| Compound | Symmetry | Theory | Formation energy [eV per atom] | lab value |
|---|---|---|---|---|
| Mn(NH2SO3)2·4H2O | #14 | r2SCAN+U+rVV10 | -1.11 | - |
| copper(I) selenide (Cu2Se) | #12 | r2SCAN+rVV10 | -0.10 | Cu2Se (α): formation enthalpy -59.3 kJ/mol (298.15 K, direct synthesis calorimetry) |
| Fr3H2I | #164 | r2SCAN+rVV10 | -0.69 | - |
| Sc5TeSe5 | C2/m | r2SCAN | -1.79 | - |
| AgInMgZr | #47 | r2SCAN | -0.22 | - |
| C18H17FO4 | P-1 | r2SCAN+rVV10 | -0.23 | - |
| Ni2PPd | #63 | r2SCAN | -0.49 | - |
| Br7Hg2Rb3 | #65 | r2SCAN+rVV10 | -1.24 | - |
| C20H20N2O6 | #2 | r2SCAN+rVV10 | -0.26 | - |
| Ba2Ga4In3Sn | #115 | r2SCAN | -0.47 | - |
| Al2Ga4Sr3 | #12 | r2SCAN | -0.47 | - |
| Co2MnZn | #123 | r2SCAN | 0.01 | - |
| Ca3Si4Zn4 | #71 | r2SCAN | -0.45 | - |
| AlHf2Ni3 | #194 | r2SCAN | -0.54 | - |
| As4BaRh6 | #187 | r2SCAN | -0.61 | - |
| FeH6Li4 | #167 | r2SCAN | -0.40 | - |
| FeC4O4·2H2O | #148 | r2SCAN+U+rVV10 | -0.90 | - |
| Ni3Pd2Pt6 | #2 | r2SCAN | -0.06 | - |
| Rh3Zn2In2 | C2/m | r2SCAN | -0.38 | - |
| AuBi4Te7 | #164 | r2SCAN+rVV10 | -0.18 | - |
| CdCl6In2Pb | #99 | r2SCAN+rVV10 | -1.18 | - |
| Gd3InN | #221 | r2SCAN | -1.08 | - |
| BeLa3LuS7 | #173 | r2SCAN | -2.18 | - |
| C12H28BrN | #82 | r2SCAN+rVV10 | -0.19 | - |
| GeTiW | #62 | r2SCAN | -0.39 | - |
| AgHSe | #40 | r2SCAN | -0.06 | - |
| Pt2Sc3Zn9 | #71 | r2SCAN | -0.51 | - |
| EuO10Si3Y2 | #2 | r2SCAN | -3.42 | - |
| Ag3Au2Zn | #65 | r2SCAN | -0.09 | - |
| Ce3K4LiSe8 | #166 | r2SCAN+rVV10 | -1.78 | - |
| Ti2CBi | P63/mmc | r2SCAN | -0.61 | - |
| Ba4SnTe5 | #139 | r2SCAN+rVV10 | -1.70 | - |